Calculated properties

Q: What does RPBE give for a Cu adatom on Ni(100)?
A: The shortest distance to an Ni atom at the most stable adsorption site is 2.45 Å, the adsorption height at the most stable site, measured from the clean surface's topmost atom is 1.67 Å, the Bader charge at the lowest-energy site is 0.01 e and the Hirshfeld spin moment (absolute value) of the adsorbed atom at its global-minimum adsorption site is 0.02 μB.